Within DFT-PBEsol, the band of the scissor of SiH2 bonded to Ge and Si (one mode per cell) at the reacting site after the step Si2H6(g) → Si2H5* + H* (at two bonded surface atoms (bare Ge and bare Ge)) on Si(110) covered with hydrogen except at the reacting site (cell area 1.3 nm²) (remark: not checked against measurements; the product may have lower forms) is found to have an IR intensity per cell from the dynamic dipole normal to the surface of 6.2 km/mol.
The substitutional-interstitial Mn-N pair (Mn on the Al site) in cubic Al (aluminum) (Fm3̄m) (pair at 1.93 Å in a cell of 108 lattice sites, no bridging host atoms, 3 Al in the first shell of N) was studied in RPBE on rescaled r²SCAN geometries (remark: not checked against measurements; takes r2SCAN's k-mesh correction, which is too large for this functional), where its binding energy (positive for attraction) equals -0.366 eV.
SnH₄ on clean Cu(111) (coverage 1.14 per nm², reacted: split into SnH2 (on Cu) and 2 × H (on Cu), 2 Sn-H bonds opened) was studied in vdW-DF2 (remark: the same calculation in r2SCAN+rVV10 missed its lab check), where its reactive adsorption energy relative to the gas-phase molecule (negative = exothermic) equals -0.57 eV.
Within DFT-r2SCAN, an O atom (bonded to 1 In and 2 Ga; 2.72 Å from the defect) at an O vacancy holding one H (charge -1; as H on metal; the missing O was bonded to 2 In and 1 Ga; nearest metals Ga at 2.0 Å, In at 2.6 Å, In at 2.9 Å, Ga at 2.9 Å and Zn at 3.3 Å) in a-InGaZnO₄ at a low density of 5.53 g/cm³ (remark: such values missed their lab check; a learned potential made the glass; metals trap two of the electrons, and in HSE06 such forms are almost never as stable as charge +1) is found to have a NQCC C_Q for ¹⁷O of 5.28 MHz and an asymmetry parameter η of the electric field gradient tensor of 0.18.
the gas-phase dissociative electron attachment e⁻ + InCp → In + Cp⁻ was studied in B2GP-PLYP-D3(BJ)//ωB97X-D3(BJ) (remark: not checked against measurements), where its thermochemical threshold at 0 K equals 1.50 eV.
Within HSE06 on r²SCAN geometries, an O atom (bonded to 4 In; 3.50 Å from the defect) at an O vacancy holding one H (charge -1; as H on metal; the missing O was bonded to 3 In; nearest metals In at 1.8 Å, In at 1.9 Å, In at 2.2 Å, In at 3.5 Å and In at 3.5 Å) in In₂O₃ (amorphous) (remark: such values missed their lab check; a learned potential made the glass; it may ionize in a larger cell; metals trap two of the electrons, and in HSE06 such forms are almost never as stable as charge +1) is found to have a NQCC C_Q for ¹⁷O of -2.02 MHz.
the aqueous conversion of [GaCl3(H2O)] (tetrahedral, singlet) to [GaCl3(H2O)3] (octahedral, singlet) (reaction balanced with liquid water) was studied in r²SCAN-D4/SMD//B3LYP-D4 with no outer waters (remark: not checked against measurements), where its standard Gibbs energy difference (products − reactants) at 25 °C equals 18.7 kJ mol⁻¹.
an isolated pair of neutral Ta atoms (lowest electronic state found, spin-unrestricted) was studied in scalar-relativistic r²SCAN (remark: spin-contaminated, so the true ground state's may differ), where its net number of unpaired spins at a separation of 0.5 Å equals 0.00, its net number of unpaired spins at a separation of 1.8 Å equals 0.00 and its net number of unpaired spins at a separation of 2 Å equals 0.00.
Within DD-r²SCAN, the S-vacancy pair (SO–VO) in α-quartz silica (P3₂21) (net magnetization 0 μB (q = 0), 1 μB (q = -1)) (remark: the same atoms are lower as another defect; such values missed their lab check) is found to have a vertical photoionization energy for electron emission from charge state -1 of 3.04 eV and an Eem^vert (h⁺ capture, initial q = -1) of 7.54 eV.
Within LAK + Landauer transport, the Σ51 (551)[1-10] symmetric tilt grain boundary in bcc Mo (remark: the same calculation in r2SCAN missed its lab check) is found to have a Sharvin-corrected specific resistance of 0.759 fΩ m², a mean electron reflection probability of 46.1 % and a Landauer conductance per unit area of 0.6067 ×10¹⁵ S/m².
Within RPBE//rev-vdW-DF2, the reaction AlH2(acac)* → AlH(acac)* + H* on Al/Ir-terminated IrAl(110) (acac: acetylacetonate) (remark: this method puts whole depositions too far uphill; a bond is so stretched that an adsorbate may be little more than its pieces) is found to have a reaction energy with each species adsorbed separately of -0.17 eV.
Within optB88-vdW//rev-vdW-DF2, RhCl* → Rh* + Cl* on Si-precovered Rh(211) (23.4 Si/nm²) (surface cell area 1.07 nm²) (remark: the same calculation in rev-vdW-DF2 missed its lab check on clean surfaces' barriers; the layer has a lower arrangement that the search missed; the surface itself rearranges; the layer rearranges into a lower form than its reference; only an estimate, as no saddle converged; a reactant or product has no intact minimum; the top lies below the separated reactants or products) is found to have a difference in gas-referenced transition-state energy between the covered and clean surfaces (covered − clean) of -2.10 eV.